DFT results

At the rev-vdW-DF2 level, Hg1 Nb1 S2 (P6_3/mmc) shows a formation energy of -0.85 eV per atom.
According to r2SCAN+rVV10, Na3BiSe3 (R3c) has a formation energy of -1.01 eV per atom.
According to r²SCAN, C2 Mn1 U1 (P4/nmm) has a formation energy of -0.20 eV per atom.
When SiB6 (phase not stated) is measured, the formation enthalpy is -117 kJ/mol. At the GGA-PBEsol level, silicon hexaboride (SiB6) (R-3m) shows a formation energy of 0.07 eV per atom.
Experimentally, Na2W2O7 (Cmce) has a formation enthalpy of -574.8 kcal/mol (298 K). At the r²SCAN level, disodium ditungstate (Na2W2O7) (Cmce) shows a formation energy of -2.34 eV per atom.
According to r2SCAN+rVV10, B12 Na2 Si3 (P4_2/mmc) has a formation energy of 0.11 eV per atom.
According to r2SCAN+rVV10, O1 Sb2 Se2 (C2/m) has a formation energy of -0.67 eV per atom.
At the r2SCAN+rVV10 level, Hf2 Si3 (I-4m2) shows a formation energy of -0.70 eV per atom.
At the r²SCAN level, Bi2 Nb8 O7 (I4/mmm) shows a formation energy of -1.76 eV per atom.
At the r2SCAN+rVV10 level, LaCuAs (P63/mmc) shows a formation energy of -1.08 eV per atom.
According to r²SCAN, Br2 N1 Y2 (P-3m1) has a formation energy of -1.97 eV per atom.
According to r2SCAN+rVV10, Ag3 O5 Rb11 (R3m) has a formation energy of -0.82 eV per atom.
At the r²SCAN level, ordered Mg0.5Cd0.5S (P-4m2) shows a formation energy of -1.23 eV per atom.
According to r²SCAN, La6 O10 (P-31m) has a formation energy of -3.40 eV per atom.
According to r2SCAN+rVV10, MoB2S4 (R3m) has a formation energy of -0.69 eV per atom.
According to GGA-PBEsol, Cd1 Cu5 Se4 Sn2 Te4 (P-42m) has a formation energy of -0.19 eV per atom.